Calculated properties

RbLiBr2 in Immm, neutral lithium-site vacancy, cell size N_atoms = 40 / r2SCAN meta-GGA / net spin magnetization integrated over the cell: 1 Bohr magnetons / highest spin magnetic moment among all atomic sites: 0.360 Bohr magnetons
chalcopyrite CdSnP2, rhenium atom occupying a cadmium lattice site, site fraction 1/10 / r2SCAN meta-GGA (remark: doubtful: the moment doesn't fit the electron count, so bands are partly filled on this k-mesh) / net spin magnetization integrated over the cell: 0.725 Bohr magnetons / highest spin magnetic moment among all atomic sites: 0.168 Bohr magnetons
beta-CuAlCl4, sulfur atom occupying a chlorine lattice site (site 1 of 4), site fraction 1/16 / r2SCAN meta-GGA / net spin magnetization integrated over the cell: 1.003 Bohr magnetons / highest spin magnetic moment among all atomic sites: 0.311 Bohr magnetons
wurtzite ZnTe, iron atom occupying a zinc lattice site, 25% Fe-doped / PBEsol+SOC (remark: doubtful: the moment doesn't fit the electron count, so bands are partly filled on this k-mesh) / net spin magnetization integrated over the cell: 3.602 Bohr magnetons / highest spin magnetic moment among all atomic sites: 3.094 Bohr magnetons / largest single-atom μ_orb (magnitude): 0.299 Bohr magnetons
Cs2CaMnF6 in Fm-3m, neutral cesium-site vacancy, cell size N_atoms = 30 / DFT (PBEsol) / net spin magnetization integrated over the cell: 14 Bohr magnetons / highest spin magnetic moment among all atomic sites: 4.259 Bohr magnetons
NaBi2TaO6 in R3, W substituting for Ta, 1 in 4 / BEEF-vdW / net spin magnetization integrated over the cell: 0.998 Bohr magnetons / highest spin magnetic moment among all atomic sites: 0.611 Bohr magnetons
BaVS2O8 in R-3, neutral sulfur-site vacancy, cell size N_atoms = 36 / DFT (PBEsol) / net spin magnetization integrated over the cell: 3 Bohr magnetons / highest spin magnetic moment among all atomic sites: 0.740 Bohr magnetons
Ca3Sn2O7 in Cmc21, nitrogen atom occupying an oxygen lattice site (next to 2 Ca and 2 Sn), site fraction 1/14 / rSCAN / net spin magnetization integrated over the cell: 1 Bohr magnetons / highest spin magnetic moment among all atomic sites: 0.586 Bohr magnetons
chalcopyrite AgAlS2 in I-42d, titanium atom occupying an aluminum lattice site, site fraction 1/8 / DFT (PBEsol) / net spin magnetization integrated over the cell: 0.999 Bohr magnetons / highest spin magnetic moment among all atomic sites: 0.787 Bohr magnetons
WO3 in Pm-3m, Sn substituting for W, 1 in 8 / r2SCAN meta-GGA (remark: doubtful: the moment doesn't fit the electron count, so bands are partly filled on this k-mesh) / net spin magnetization integrated over the cell: 1.256 Bohr magnetons / highest spin magnetic moment among all atomic sites: 0.069 Bohr magnetons
scheelite-type YVO4, scandium atom occupying a vanadium lattice site, site fraction 1/4 / DFT-LDA / net spin magnetization integrated over the cell: 2.002 Bohr magnetons / highest spin magnetic moment among all atomic sites: 0.443 Bohr magnetons
Ga2Al5N7 in Imm2, carbon atom occupying a nitrogen lattice site (site 2 of 4), 7.14% C-doped / DFT (PBEsol) (remark: doubtful: the cell isn't fully relaxed) / net spin magnetization integrated over the cell: 0.875 Bohr magnetons / highest spin magnetic moment among all atomic sites: 0.332 Bohr magnetons
YCuW2O8 in P2/c, nickel atom occupying a copper lattice site, site fraction 1/4 / r2SCAN meta-GGA / net spin magnetization integrated over the cell: 1 Bohr magnetons / highest spin magnetic moment among all atomic sites: 1.149 Bohr magnetons
NaTaN2 in I-42d, oxygen atom occupying a nitrogen lattice site, site fraction 1/16 / r2SCAN meta-GGA (remark: doubtful: the moment doesn't fit the electron count, so bands are partly filled on this k-mesh) / net spin magnetization integrated over the cell: 0.628 Bohr magnetons / highest spin magnetic moment among all atomic sites: 0.045 Bohr magnetons
BaCu2O2 in I41/amd, As substituting for O, 1 in 12 / r2SCAN meta-GGA / net spin magnetization integrated over the cell: 1 Bohr magnetons / highest spin magnetic moment among all atomic sites: 0.185 Bohr magnetons
wurtz-stannite MgCu2SiS4, palladium atom occupying a copper lattice site, site fraction 1/8 / r2SCAN meta-GGA / net spin magnetization integrated over the cell: 1 Bohr magnetons / highest spin magnetic moment among all atomic sites: 0.430 Bohr magnetons
ilmenite-type ZnGeO3 in R-3, chromium atom occupying a zinc lattice site, site fraction 1/8 / WC (remark: doubtful: the k-mesh, or the interpolation on it, may be too coarse) / net spin magnetization integrated over the cell: 3.926 Bohr magnetons
BaMoO4 in C2/c, Ir substituting for Mo, 1 in 4 / DFT-LDA / net spin magnetization integrated over the cell: 1 Bohr magnetons / highest spin magnetic moment among all atomic sites: 0.447 Bohr magnetons
Cs2K2ZnSb2 in R-3m, germanium atom occupying an antimony lattice site, site fraction 1/8 / PBEsol+U / net spin magnetization integrated over the cell: 1 Bohr magnetons / highest spin magnetic moment among all atomic sites: 0.229 Bohr magnetons
alpha-GeTe in R3m, iron atom occupying a germanium lattice site, 3.7% Fe-doped / r2SCAN+rVV10 (remark: doubtful: the moment doesn't fit the electron count, so bands are partly filled on this k-mesh) / net spin magnetization integrated over the cell: 3.734 Bohr magnetons / highest spin magnetic moment among all atomic sites: 3.307 Bohr magnetons
C15 NbCo2 in Fd-3m, Li substituting for Nb, 1 in 8 / OFR2 (remark: doubtful) / net spin magnetization integrated over the cell: 6.186 Bohr magnetons / highest spin magnetic moment among all atomic sites: 0.418 Bohr magnetons
Li2MnSiO4 in Pmn21, neutral oxygen-site vacancy (site 3 of 3), cell size N_atoms = 32 / DFT (PBEsol) / net spin magnetization integrated over the cell: 20 Bohr magnetons / highest spin magnetic moment among all atomic sites: 4.094 Bohr magnetons
CoS2O6F2 in P-3, neutral S interstitial, 33-atom cell / r2SCAN+rVV10 / net spin magnetization integrated over the cell: 9 Bohr magnetons / highest spin magnetic moment among all atomic sites: 2.667 Bohr magnetons
zinc-blende BAs, platinum atom occupying a boron lattice site, site fraction 1/27 / DFT (PBEsol) (remark: doubtful) / net spin magnetization integrated over the cell: 0.091 Bohr magnetons / highest spin magnetic moment among all atomic sites: 0.015 Bohr magnetons